Simulation summary

Crystal, Functional, Remark, Result
"amorphous HfO2–La2O3–Al2O3–ZrO2 (51.4 mol% HfO2, 21.5 mol% La2O3, 17.4 mol% Al2O3, 9.7 mol% ZrO2)", r2SCAN+rVV10, a learned potential made the glass, mean Born effective charge of aluminum 2.86 e; mean Born effective charge of hafnium 4.75 e; mean Born effective charge of lanthanum 4.15 e; mean Born effective charge of oxygen -2.38 e; mean Born effective charge of zirconium 4.84 e
amorphous Al0.74Si0.26O1.38N0.17, r2SCAN+rVV10, a learned potential made the glass, mean Born effective charge of aluminum 2.77 e; mean Born effective charge of nitrogen -2.10 e; mean Born effective charge of oxygen -1.83 e; mean Born effective charge of silicon 3.16 e
amorphous Al76Ta24 oxide, r2SCAN+rVV10, a learned potential made the glass, mean Born effective charge of aluminum 2.94 e; mean Born effective charge of oxygen -1.99 e; mean Born effective charge of tantalum 5.18 e
amorphous Al0.57Si0.43O0.7N0.67, r2SCAN+rVV10, a learned potential made the glass, mean Born effective charge of aluminum 2.78 e; mean Born effective charge of nitrogen -2.30 e; mean Born effective charge of oxygen -1.98 e; mean Born effective charge of silicon 3.16 e
"amorphous Al2O3–ZrO2–SiO2–HfO2 (29.9 mol% Al2O3, 39 mol% ZrO2, 19.5 mol% SiO2, 11.7 mol% HfO2)", r2SCAN+rVV10, a learned potential made the glass, mean Born effective charge of aluminum 2.93 e; mean Born effective charge of hafnium 4.82 e; mean Born effective charge of oxygen -2.10 e; mean Born effective charge of silicon 3.39 e; mean Born effective charge of zirconium 4.76 e
"amorphous HfO2–TiO2 (62 mol% HfO2, 38 mol% TiO2)", r2SCAN+rVV10, a learned potential made the glass, mean Born effective charge of hafnium 5.17 e; mean Born effective charge of oxygen -2.53 e; mean Born effective charge of titanium 4.87 e
amorphous Ge34As10Se30Te26, r2SCAN+rVV10, a learned potential made the glass, mean Born effective charge of arsenic 0.56 e; mean Born effective charge of germanium 2.12 e; mean Born effective charge of selenium -1.70 e; mean Born effective charge of tellurium -1.01 e
"amorphous Al2O3–TiO2–ZrO2–HfO2 (17 mol% Al2O3, 31.6 mol% TiO2, 29.2 mol% ZrO2, 22.2 mol% HfO2)", r2SCAN+rVV10, a learned potential made the glass, mean Born effective charge of aluminum 3.10 e; mean Born effective charge of hafnium 4.98 e; mean Born effective charge of oxygen -2.36 e; mean Born effective charge of titanium 4.62 e; mean Born effective charge of zirconium 5.11 e
"amorphous ZnO–SiO2 (70 mol% ZnO, 30 mol% SiO2)", r2SCAN+rVV10, a learned potential made the glass, mean Born effective charge of oxygen -1.85 e; mean Born effective charge of silicon 3.19 e; mean Born effective charge of zinc 2.07 e
amorphous Al0.58Hf0.27Si0.15O0.68N0.68, r2SCAN+rVV10, a learned potential made the glass, mean Born effective charge of aluminum 2.79 e; mean Born effective charge of hafnium 4.51 e; mean Born effective charge of nitrogen -2.63 e; mean Born effective charge of oxygen -2.22 e; mean Born effective charge of silicon 3.21 e
amorphous Zn70In30 oxide, r2SCAN+rVV10, a learned potential made the glass, mean Born effective charge of indium 3.17 e; mean Born effective charge of oxygen -2.11 e; mean Born effective charge of zinc 2.10 e
"amorphous ZrO2–Al2O3–HfO2 (57.1 mol% ZrO2, 19 mol% Al2O3, 23.8 mol% HfO2)", r2SCAN+rVV10, a learned potential made the glass, mean Born effective charge of aluminum 3.01 e; mean Born effective charge of hafnium 4.93 e; mean Born effective charge of oxygen -2.37 e; mean Born effective charge of zirconium 5.05 e
"amorphous SiO2–ZnO (70 mol% SiO2, 30 mol% ZnO)", r2SCAN+rVV10, a learned potential made the glass, mean Born effective charge of oxygen -1.65 e; mean Born effective charge of silicon 3.19 e; mean Born effective charge of zinc 1.96 e
amorphous Hf88Te12 oxide, r2SCAN+rVV10, a learned potential made the glass, mean Born effective charge of hafnium 5.02 e; mean Born effective charge of oxygen -2.45 e; mean Born effective charge of tellurium 4.23 e
amorphous Ga14Ge29Te17Se40 (at.%), r2SCAN+rVV10, a learned potential made the glass, mean Born effective charge of gallium 2.49 e; mean Born effective charge of germanium 2.23 e; mean Born effective charge of selenium -1.92 e; mean Born effective charge of tellurium -1.35 e
amorphous Si46N40H14 at 2.864 g/cm³, r2SCAN+rVV10, a learned potential made the glass, mean Born effective charge of hydrogen -0.46 e; mean Born effective charge of nitrogen -2.78 e; mean Born effective charge of silicon 2.54 e
"amorphous HfO2–Nb2O5 (94.7 mol% HfO2, 5.3 mol% Nb2O5)", r2SCAN+rVV10, a learned potential made the glass, mean Born effective charge of hafnium 5.07 e; mean Born effective charge of niobium 5.86 e; mean Born effective charge of oxygen -2.52 e
amorphous Ge19Sb17Se64 (at.%), r2SCAN+rVV10, a learned potential made the glass, mean Born effective charge of germanium 2.47 e; mean Born effective charge of antimony 2.58 e; mean Born effective charge of selenium -1.42 e
amorphous As22Se49S29 (at.%), r2SCAN+rVV10, a learned potential made the glass, mean Born effective charge of arsenic 1.66 e; mean Born effective charge of sulfur -0.77 e; mean Born effective charge of selenium -0.33 e
amorphous Y2Hf2O7, r2SCAN+rVV10, a learned potential made the glass, mean Born effective charge of hafnium 4.82 e; mean Born effective charge of oxygen -2.47 e; mean Born effective charge of yttrium 3.81 e
"amorphous HfO2–SiO2 (59 mol% HfO2, 41 mol% SiO2)", r2SCAN+rVV10, a learned potential made the glass, mean Born effective charge of hafnium 4.67 e; mean Born effective charge of oxygen -2.09 e; mean Born effective charge of silicon 3.51 e
"amorphous SiO2–Y2O3–Al2O3 (83.7 mol% SiO2, 10.5 mol% Y2O3, 5.8 mol% Al2O3)", r2SCAN+rVV10, a learned potential made the glass, mean Born effective charge of aluminum 2.72 e; mean Born effective charge of oxygen -1.74 e; mean Born effective charge of silicon 3.23 e; mean Born effective charge of yttrium 3.47 e
amorphous C21H13N15Si51 (2.253 g/cc), r2SCAN+rVV10, a learned potential made the glass, mean Born effective charge of carbon -2.60 e; mean Born effective charge of hydrogen -0.52 e; mean Born effective charge of nitrogen -2.88 e; mean Born effective charge of silicon 2.05 e
amorphous Al57Bi43 oxide, r2SCAN+rVV10, a learned potential made the glass, mean Born effective charge of aluminum 2.82 e; mean Born effective charge of bismuth 3.91 e; mean Born effective charge of oxygen -2.19 e
amorphous Si oxynitride with 56% N, r2SCAN+rVV10, a learned potential made the glass, mean Born effective charge of nitrogen -2.25 e; mean Born effective charge of oxygen -1.89 e; mean Born effective charge of silicon 3.27 e
"amorphous Al2O3–Nb2O5–TeO2 (25.2 mol% Al2O3, 7.3 mol% Nb2O5, 67.5 mol% TeO2)", r2SCAN+rVV10, a learned potential made the glass, mean Born effective charge of aluminum 3.12 e; mean Born effective charge of niobium 5.58 e; mean Born effective charge of oxygen -2.06 e; mean Born effective charge of tellurium 3.96 e
amorphous Al50Hf29Sc21 oxide, r2SCAN+rVV10, a learned potential made the glass, mean Born effective charge of aluminum 2.90 e; mean Born effective charge of hafnium 4.68 e; mean Born effective charge of oxygen -2.17 e; mean Born effective charge of scandium 3.62 e
"amorphous SiO2–Y2O3 (94.2 mol% SiO2, 5.8 mol% Y2O3)", r2SCAN+rVV10, a learned potential made the glass; the cells have voids, mean Born effective charge of oxygen -1.68 e; mean Born effective charge of silicon 3.22 e; mean Born effective charge of yttrium 3.44 e
amorphous Ti62Bi17Te21 oxide, r2SCAN+rVV10, a learned potential made the glass, mean Born effective charge of bismuth 4.59 e; mean Born effective charge of oxygen -2.56 e; mean Born effective charge of tellurium 4.40 e; mean Born effective charge of titanium 5.16 e
amorphous Al83Lu12Si5 oxide, r2SCAN+rVV10, a learned potential made the glass, mean Born effective charge of aluminum 2.75 e; mean Born effective charge of lutetium 3.48 e; mean Born effective charge of oxygen -1.87 e; mean Born effective charge of silicon 3.16 e
amorphous Ge38Se34S28 (at.%), r2SCAN+rVV10, a learned potential made the glass, mean Born effective charge of germanium 2.37 e; mean Born effective charge of sulfur -1.59 e; mean Born effective charge of selenium -1.36 e
"amorphous SiO2–B2O3–TiO2 (66.7 mol% SiO2, 13 mol% B2O3, 20.3 mol% TiO2)", r2SCAN+rVV10, a learned potential made the glass, mean Born effective charge of boron 2.31 e; mean Born effective charge of oxygen -1.71 e; mean Born effective charge of silicon 3.44 e; mean Born effective charge of titanium 3.67 e